Simulation summary

Formula; Symmetry; Case; Method; Remark; Principal component of A(¹⁷O) with the smallest absolute value [MHz]; ¹⁷O principal hyperfine coupling constant (middle by magnitude) [MHz]; Principal component of A(¹⁷O) with the largest absolute value [MHz]; Core spin-polarisation contribution to A_iso(¹⁷O) [MHz]
baddeleyite-type hafnium oxide; -; defect pair of La replacing Hf and a missing O atom (La_Hf–V_O), charge 0, spin 1/2, on the O site with 3 Hf at a mean 2.08 Å, about C1 symmetry, nucleus: O with 3 Hf at 2.06 to 2.17 Å, 3.72 Å from the atom with the most spin; HSE06 hybrid DFT; -; -7.72; -8.12; -13.6; 1.07
α-quartz silica; P3221, No. 154; Ir replacing Si (Ir_Si), charge -3, spin 1, about C1 symmetry, nucleus: O with 1 Si at 1.69 Å and 1 Ir at 1.91 Å, part of the defect, 1.91 Å from the atom with the most spin; HSE06 hybrid DFT; the ground state is unsure; 3.66; 7.48; -38.0; 12.7